DFT-PBEsol run on clean 2×1-reconstructed Si(001) surface, band of the wag of SiH2 bonded to C and Ge (mixed with the rock of CH3 bonded to Si; Si-C stretch of CH3 bonded to Si; one mode per cell) at the reacting site after the step SiH3CH3(g) → SiH2CH3* + H* (at the two atoms of one dimer (bare Si and bare Ge)), A_cell = 2.4 nm² (remark: not checked against measurements; the product may have lower forms) finished: surface-normal component of the infrared intensity per cell = 10 km/mol
DFT-HSE06 run on 4H-SiC, complex of scandium on the silicon site and vanadium on the silicon site, lowest formation energy configuration for each q (remark: its two charges lie on unlike sites or axes; not checked against measurements) finished: defect level E(0/-1) − E_v, hydrostatic strain with ΔV/V₀ = -1.5% = 1.696 eV, defect level E(0/-1) − E_v, hydrostatic strain with ΔV/V₀ = +1.5% = 1.598 eV, thermodynamic transition level ε(0/-1) relative to the valence band maximum under -2% biaxial strain in the (001) plane = 1.629 eV, thermodynamic transition level ε(0/-1) relative to the valence band maximum under +2% biaxial strain in the (001) plane = 1.487 eV, thermodynamic transition level (0/-1) relative to the valence band maximum, uniaxial stress along [100] giving -1% strain, energetically preferred orientation = 1.576 eV, thermodynamic transition level (0/-1) relative to the valence band maximum, uniaxial stress along [100] giving +1% strain, energetically preferred orientation = 1.582 eV
r2SCAN+rVV10 run on free-standing TiO2(110) thin film (rutile, P42/mnm, 6 cation layers), 2×1 lateral cell (38 Å²), no adsorbates, 1 substitutional Ge at Ti sites, dopants in the subsurface cation layer (remark: not checked against measurements) finished: solution energy (taking up rutile GeO2 and giving off rutile TiO2) = 0.300 eV per Ge, doping-induced shift of the dopant-side vacuum level relative to the far-side vacuum level = -0.02 eV
DFT-HSE06 run on GaN, complex of iron on the gallium site and phosphorus on the nitrogen site, charge 0, spin 5/2, about C3v symmetry, nucleus: Ga with 4 N at 1.94 to 1.96 Å, 4.8 Å from the atom with the most spin (remark: the isotropic part lacks core polarization) finished: ⁶⁹Ga isotropic hyperfine coupling = 2.43 MHz, axial hyperfine coupling constant b of ⁶⁹Ga (with A∥ = a + 2b) = 0.44 MHz
DD-r2SCAN run on bixbyite Sc2O3, complex of aluminum on the scandium site and fluorine on the oxygen site, lowest formation energy configuration for each q (remark: the supercell may bias an open shell's anisotropy; not checked against measurements) finished: lowest eigenvalue of the elastic dipole tensor in charge state 0 (positive for lattice expansion) = -9.1 eV, intermediate principal elastic dipole component, charge 0 (sign convention: positive = expansive) = -6.1 eV, largest principal value of the elastic dipole tensor in charge state 0 (positive for lattice expansion) = -5.5 eV
DD-PBE0 on HSE06 geometries run on monoclinic ZrO2 in P21/c, Cl on O's site next to Sr on Zr's site, charge -2, spin 1/2, on the O site with 3 Zr at a mean 2.09 Å, about C1 symmetry, nucleus: Cl with 2 Zr at 2.45 to 2.49 Å, 2 O at 2.60 to 2.68 Å and 1 Sr at 2.74 Å, part of the defect, 2.49 Å from the atom with the most spin finished: spin-up minus spin-down electron count in the atom's Voronoi cell = 0.013 electrons
HSE06 on r2SCAN geometries run on non-crystalline In–Ga–Zn oxide with [In]:[Ga]:[Zn] = 1:1:2, O atom (bonded to 1 In, 1 Ga and 2 Zn; 2.98 Å from the defect) at an O vacancy holding one H (charge -1; as H on metal; the missing O was bonded to 2 In and 2 Zn; nearest metals Zn at 1.9 Å, In at 2.1 Å, Zn at 2.7 Å, In at 3.0 Å and Ga at 3.2 Å) (remark: such values missed their lab check; a learned potential made the glass; metals trap two of the electrons, and in HSE06 such forms are almost never as stable as charge +1) finished: C_Q (e²qQ/h) of ¹⁷O = -2.28 MHz
r2SCAN ΔSCF on r2SCAN+rVV10 geometries run on AlN(10-10) surface with every topmost Al capped by one NH2 and every topmost N by one H, Cl atom (bonded to Zr; one of 4 alike) of intact adsorbed ZrCl4, adsorbed at an areal density of 1.08/nm² (remark: its lab check passed, but had no case like this) finished: Cl 2p3/2 core-level binding energy (CLBE, from the surface's pre-adsorption vacuum level, aligned to one measured peak) = 202.49 eV
DFT-HSE06 run on Ga vacancy plus 3 H near the interface of Al2O3 on GaN(0001), 0.8 Å deep in GaN, interface 1, Ga-face (0001) GaN/Al2O3 (remark: one site in one model; a metastable level; this method missed its lab check) finished: thermodynamic charge transition level ε(+1/0) referenced to the GaN valence band maximum = 0.35 eV
DFT-r2SCAN run on Ga-Zn-O in the amorphous phase (Ga:Zn at. ratio 5:1), O atom (bonded to 3 Ga; 3.32 Å from the defect) at an O vacancy (charge 0; the missing O was bonded to 3 Ga; nearest metals Ga at 1.3 Å, Ga at 1.4 Å, Ga at 3.0 Å, Ga at 3.2 Å and Ga at 3.5 Å) (remark: such values missed their lab check; a learned potential made the glass; includes a lasting rearrangement of the glass) finished: C_Q (e²qQ/h) of ¹⁷O = 4.86 MHz, electric field gradient asymmetry parameter = 0.73
RPBE run on Th transport along the coincidence interface of Ir(111) with TaN(0001) of WC type, Ta-terminated, near-coincidence 16:13 cell, rotated through 13.9°, TaN layer under 2.7% and 2.7% in-plane strain (remark: the same calculation in r2SCAN missed its lab check; an idealized interface) finished: Th–V pair migration energy along [-101] (Ir sites) = 2.43 eV, Th–V pair migration energy along [1-21] (Ir sites) = 2.43 eV
DFT-r2SCAN run on InP, iridium on the indium site, lowest formation energy configuration for each q (remark: the spin is unsure) finished: relaxation volume in charge state -1 with the Fermi level at the valence band maximum = -15.2 Å^3, defect relaxation volume in charge state -1 at E_F = E_CBM = -28.8 Å^3, ∂E^f/∂ε_biax, (001) plane, tensile ε > 0, q = -1, E_F = VBM = 59 meV/%, dE_f/dε (uniaxial stress ∥ [110], tensile ε > 0, q = -1, E_F = E_VBM) = 29 meV/%
DD-r2SCAN run on cubic In2O3, complex of carbon on the oxygen site and titanium on the indium site, lowest formation energy configuration for each q (remark: not checked against measurements) finished: relaxation volume in charge state +2 with the Fermi level at the valence band maximum = 0.2 Å^3, defect relaxation volume in charge state +2 at E_F = E_CBM = 11.6 Å^3
PBEsol on HSE06 geometries run on beta-Ga2O3 in C2/m, complex of carbon on the oxygen site and sulfur on the oxygen site, charge +1, spin 1/2, on the O site with 3 Ga at a mean 1.91 Å and the O site with 3 Ga at a mean 1.91 Å, about C1 symmetry, nucleus: Ga with 3 O at 1.82 to 1.88 Å and 1 C at 1.94 Å, 1.94 Å from the atom with the most spin (remark: this charge is never the stable one; the isotropic part lacks core polarization) finished: ⁶⁹Ga isotropic hyperfine coupling = -32.7 MHz, axial hyperfine coupling constant b of ⁶⁹Ga (with A∥ = a + 2b) = 6.34 MHz
DFT-r2SCAN run on non-crystalline In–Ga–Zn oxide with [In]:[Ga]:[Zn] = 1:4:1, O atom (bonded to 2 In and 2 Zn; 2.97 Å from the defect) at interstitial H (charge -1; as a hydroxyl; nearest metals Ga at 2.4 Å, In at 2.4 Å, Ga at 2.5 Å, Zn at 2.6 Å and Ga at 2.7 Å) (remark: not checked against measurements; a learned potential made the glass; metals trap two of the electrons, and in HSE06 such forms are almost never as stable as charge +1; without the cell's charged background, about 0.2 eV higher per unit of positive charge; with the core hole its sign may differ) finished: initial-state O 1s core-level shift (CLS) from the mean O binding energy in the defect-free film = -0.07 eV, initial-state contribution to the O 1s binding energy shift, referenced to the same atom with no defect present = -0.26 eV
DFT-r2SCAN run on non-crystalline In–Ga–Zn oxide with [In]:[Ga]:[Zn] = 2:1:3, In atom (bonded to 6 O at 2.15 to 2.36 Å), defect-free quenched configuration #4 (remark: such values missed their lab check, which had only other elements; a learned potential made the glass) finished: ¹¹⁵In NMR quadrupolar coupling parameter C_Q = 192 MHz, electric field gradient asymmetry parameter = 0.62